First-principles data

reconstructed, initially bare β-Ga2O3(010) surface with 10.2 HCl/nm² adsorbed, cell area 1.37 nm²; r²SCAN+rVV10 (remark: a rebuilt layer, which a real surface needn't reach); mean Bader charge after the modification (lifted surface Ga bonded to 3 Cl of the added atoms): 1.73 e; mean length of the intact back bonds to O after the modification (lifted surface Ga bonded to 3 Cl of the added atoms): 1.896 Å